Simulation summary

crystal; system; functional; remark; C_Q (e²qQ/h) of ¹⁷O [MHz]
amorphous oxide of Ga and Zn in the atomic ratio 5:1; "O atom (bonded to 3 Ga; 3.53 Å from the defect) at interstitial H (charge -1; as a hydroxyl; nearest metals Zn at 2.4 Å, Ga at 2.4 Å, Ga at 2.9 Å, Ga at 3.1 Å and Ga at 3.6 Å)"; LAK on r2SCAN geometries; "such values missed their lab check; a learned potential made the glass; metals trap two of the electrons, and in HSE06 such forms are almost never as stable as charge +1; includes a lasting rearrangement of the glass"; 5.16